VO2 (Fmm2) by LDA+U → net magnetization 0.33 μB/atom
AgSnBi (F-43m) by r2SCAN meta-GGA (remark: doubtful: the k-mesh, or the interpolation on it, may be too coarse) → N(E) within ~0.4 eV of EF 0.457 states/eV per atom
CaLa3Ni2Si2 (P1) by r²SCAN+rVV10 (remark: doubtful: it includes the strain energy of another functional's geometry) → enthalpy of formation -0.54 eV/atom
Na2AgF3 (P-3m1) by DFT (PBEsol) → static dielectric constant ε0 7.8
Ba3Sc4O9 (R-3) by DFT (PBEsol) → conduction-band effective mass 0.84 m0
SnGeSi4N8 (Pm) by r2SCAN meta-GGA → hole effective mass (harmonic mean over directions) 1.389 m0
TaRhAu (I4mm), -3.6% biaxial strain in the (001) plane by PET-OMat-S (machine-learned potential) → volume 16.1 Å3/atom
Zr4GaSi (I422), at 6 GPa by HSE12 → volume 18.9 Å3/atom